Tl2PbGeS4 (space group P21/c, No. 14) by r²SCAN+rVV10 => average electron effective mass 0.61 m0
Ti6Al2N (space group P-3m1, No. 164) by r²SCAN => ρλ product along the least favorable axis 49.7 ×10⁻¹⁶ Ω m²
TaVB (space group Pnma, No. 62) by r²SCAN => ΔEf -0.7 eV atom⁻¹
Na3Mn2PuO6 (space group C2/m, No. 12) by r²SCAN+U => average volume per atom 12 A^3/atom
KMn(CO3)F (space group P-6c2, No. 188) by r²SCAN+U => modulus of rigidity (G) 20.5 GPa, Young's modulus of elasticity 54.4 GPa, Poisson ratio (ν) 0.33, D_calc 3.00 g/cm^3, modulus of hydrostatic compression 51.9 GPa, universal elastic anisotropy index 0.36
rock-salt RaO by r²SCAN with spin–orbit coupling => bandgap (r2SCAN, SOC included) 2.11 eV
CrTaO4 (space group P2/c, No. 13) by r²SCAN+U => Cr 3d PDOS per atom integrated over occupied states 4.0, centre of gravity of the occupied Cr 3d states with respect to the top of the valence band -2.25 eV, Ta 5d PDOS per atom integrated over occupied states 2.3, centre of gravity of the occupied Ta 5d states with respect to the top of the valence band -4.70 eV, O 2p PDOS per atom integrated over occupied states 4.9, centre of gravity of the occupied O 2p states with respect to the top of the valence band -3.47 eV
ScFe4B4 (space group P42/n) by r²SCAN => ħω_p 1.21 eV, rms Fermi velocity ⟨v_F²⟩^(1/2) 1.22 ×10⁵ m/s, product of resistivity and mean free path 44.3 ×10⁻¹⁶ Ω m², plasma frequency along the direction where it is lowest 1.15 eV, maximum plasma frequency 1.33 eV, ρλ product along the best axis 41.0 ×10⁻¹⁶ Ω m²
KScVCl6 (space group P-31c, No. 163) by r²SCAN+U+rVV10 => average spin moment per V atom including induced moments 3 Bohr magnetons
Rb(H2)(SeH) (space group Pmc21, No. 26) by HSE => calculated direct gap Eg^dir 4.34 eV, calculated electronic band gap Eg with SOC included 4.31 eV
SrCu4Si (space group Cmmm, No. 65) by r²SCAN => mean Bader basin volume V_Bader of Sr 17.0 Å³, mean Bader basin volume V_Bader of Cu 14.9 Å³, mean Bader basin volume V_Bader of Si 17.5 Å³
KPdF6 (space group R-3m, No. 166) by r²SCAN => mean Bader basin volume V_Bader of K 18.5 Å³, mean Bader basin volume V_Bader of Pd 9.7 Å³, mean Bader basin volume V_Bader of F 14.6 Å³